DFT results

MgTiF6 [R-3] | G0W0@r²SCAN | onset energy of fast electron-initiated impact ionization (G0W0) 12.8 eV | theoretical G₀W₀ bandgap Eg entering the impact ionisation rates 9.40 eV | one-shot GW lifetime of electrons 15 eV above the bottom of the conduction band 6.97 fs
YAlCO [P63mc] | G0W0@r²SCAN | onset energy of fast electron-initiated impact ionization (G0W0) 6.77 eV | theoretical G₀W₀ bandgap Eg entering the impact ionisation rates 2.56 eV | hole energy at the onset of rapid impact ionization from G₀W₀ 5.7 eV | one-shot GW lifetime of electrons 15 eV above the bottom of the conduction band 0.70 fs
spinel-type BeP2N4 | G0W0@r²SCAN | onset energy of fast electron-initiated impact ionization (G0W0) 12.21 eV | theoretical G₀W₀ bandgap Eg entering the impact ionisation rates 5.75 eV | hole energy at the onset of rapid impact ionization from G₀W₀ 8.6 eV | one-shot GW lifetime of electrons 15 eV above the bottom of the conduction band 3.41 fs
HfSnO4 [Cmmm] | G0W0@r²SCAN | onset energy of fast electron-initiated impact ionization (G0W0) 11.0 eV | hole energy at the onset of rapid impact ionization from G₀W₀ 16.1 eV | one-shot GW lifetime of electrons 15 eV above the bottom of the conduction band 2.01 fs | theoretical G₀W₀ bandgap Eg entering the impact ionisation rates 4.69 eV